## wurtzite BrLi
HSE results
computed energy band gap: 6.13 eV
measured: BrLi (rock salt, Fm-3m): band gap 7.6 eV (mostly low-temperature values)

## Ca3InO [Pm-3m, #221]
r²SCAN results
computed energy band gap: 0.00 eV

## O11RaTi5 [P21/c, #14]
r2SCANh results
computed energy band gap: 4.10 eV

## BeHgTe2 [I-42d, #122]
HSE results
computed energy band gap: 1.89 eV

## GaLi3O5Si [Pna21, #33]
HSE results
computed energy band gap: 5.74 eV

## Na5P3O10·6H2O [P-1, #2]
r2SCAN+rVV10 results
computed energy band gap: 5.16 eV

## Co4CuInSe8 [F-43m, #216]
r²SCAN results
computed energy band gap: 0.35 eV

## AgAlSiTe4 [I-4, #82]
evGW0 results
computed energy band gap: 2.33 eV